crystal, symmetry, case, method, remark, result
4H-carborundum, P63mc, "native Si interstitial, 4H polytype, charge +1, spin 1/2, about C1 symmetry, nucleus: C with 5 Si at 1.86 to 2.04 Å, 2.0 Å from the atom with the most spin", r²SCAN on HSE06 geometries, "this charge is never the stable one; probably depends on the cell's size; sensitive to the k-mesh; rough, as it's sensitive to the k-mesh; in a test radical the isotropic part was over 25% off the all-electron value", isotropic ¹³C hyperfine coupling constant 72.4 MHz; ¹³C anisotropic hyperfine parameter b (A∥ = a + 2b) -1.08 MHz
C, Fd-3m, "Mn on C's site, charge 0, spin 1/2, about D2d symmetry, nucleus: C with 4 C at 1.54 to 1.55 Å, 2.96 Å from the atom with the most spin, mean of 8 alike", hybrid DFT (HSE06), -, isotropic ¹³C hyperfine coupling constant -1.31 MHz; ¹³C anisotropic hyperfine parameter b (A∥ = a + 2b) 0.83 MHz; Voronoi atomic spin population ρ -0.001 electrons; local p-channel spin population (PAW-sphere projection) -0.001 electrons